Simulation summary

crystal  space group  case  theory  remark  γ_surf [J/m^2]
(10-11)-oriented Ta6Al7 surface  #166  13.1 Å film  DFT-HSE06  doubtful: it includes the strain energy of another functional's geometry  2.13
(010)-oriented strontium zinc oxide surface  #62  5.0 Å film  SevenNet-0 (machine-learned potential)  -  1.21
Cs2CaF4  I4/mmm  (001) surface, 22.1 Å film  DFT-r2SCAN  -  0.16
(11-20)-oriented Ti2ZrMoC4 surface  #160  7.8 Å film  DFT-PBEsol  -  3.33
(10-10)-oriented La6AlTe2 surface  #189  7.5 Å film  r2SCAN+D3(BJ)-ATM  -  0.84
(100)-oriented VRh2Ga surface  #139  5.9 Å film  SOGGA  doubtful: it includes the strain energy of another functional's geometry  2.65
(100)-oriented BaMg2Si2 surface  #139  6.9 Å film  DFT-HSE06  doubtful: it includes the strain energy of another functional's geometry  1.00
Ba5Ga2Bi5  C2/m  (110) surface, 9.0 Å film  DFT-PBEsol  -  0.54
(001)-oriented Ca3FeN3 surface  #63  12.4 Å film  vdW-DF-cx  doubtful: it includes the strain energy of another functional's geometry  1.00
(11-20)-oriented MgHg3Te4 surface  #160  6.9 Å film  PBEsol+D3(BJ)  doubtful: it includes the strain energy of another functional's geometry  0.52
(010)-oriented Sr2AuIn3 surface  #8  7.3 Å film  DFT-PBEsol  -  0.80
(010)-oriented TaNbMo2 surface  #35  6.9 Å film  BEEF-vdW  doubtful: it includes the strain energy of another functional's geometry  2.71
(110)-oriented Ti2RuNi2Al5 surface  #123  8.2 Å film  SevenNet-0 (machine-learned potential)  -  1.63
(100)-oriented InGaAs2 surface  #115  10.4 Å film  AM05  doubtful: it includes the strain energy of another functional's geometry  0.55
(0001)-oriented D024 ZrPt3 surface  #194  11.5 Å film  DFT-r2SCAN  -  2.01
(110)-oriented Rh2ZnGe surface  #123  8.5 Å film  HSEsol  doubtful: it includes the strain energy of another functional's geometry  1.49
(100)-oriented CaMg2Cu4 surface  #139  13.1 Å film  DFT-r2SCAN  -  1.24
(100)-oriented melilite-type Be2Y2SiO7 surface  -  10.9 Å film  r2SCAN+D3(BJ)  -  1.66
(001)-oriented Ti2Cr2C3 surface  #12  9.6 Å film  DFT-PBEsol  -  2.54
(001)-oriented B-tantala surface  -  10.7 Å film  DFT-r2SCAN  -  1.76
(11-20)-oriented InAl3P2Sb2 surface  #160  8.4 Å film  PET-MAD-S 1.6 (machine-learned potential)  -  0.62
(11-20)-oriented Sr6Pt2Au surface  #162  11.1 Å film  SOGGA  doubtful: it includes the strain energy of another functional's geometry  0.64
MoIr4Cu3Al4  C2  (100) surface, 4.1 Å film  vdW-DF3-opt1  doubtful: it includes the strain energy of another functional's geometry  2.46
Nb5Ru  P4/mmm  (110) surface, 4.5 Å film  r2SCAN+D3(BJ)  -  2.83